According to rev-vdW-DF2 with spin-orbit coupling, a 6-layer stack of MoS2 in AbA CaC BcB CaC AbA BcB stacking (sites lettered from the bottom, anions in capitals) (remark: not checked against measurements) has a contribution of layer 6 from the bottom to the valence band maximum of 16 %, a conduction band edge E<sub>c</sub> at 0.56 of the Γ–K distance from the zone center, relative to the vacuum level on the upper side of -4.749 eV, a CBM weight on layer 1 from the bottom of 5 %, a CBM weight on layer 2 from the bottom of 21 %, a CBM weight on layer 3 from the bottom of 42 % and a CBM weight on layer 4 from the bottom of 24 %. At the rev-vdW-DF2 with spin-orbit coupling level, a 6-layer stack of WSe2 in AbA BcB AbA BcB CaC AbA stacking (sites lettered from the bottom, anions in capitals) (remark: not checked against measurements) shows a contribution of layer 6 from the bottom to the valence band maximum of 99 %, a conduction band edge E<sub>c</sub> at 0.56 of the Γ–K distance from the zone center, relative to the vacuum level on the upper side of -4.254 eV, a CBM weight on layer 1 from the bottom of 10 %, a CBM weight on layer 2 from the bottom of 21 %, a CBM weight on layer 3 from the bottom of 38 % and a CBM weight on layer 4 from the bottom of 22 %.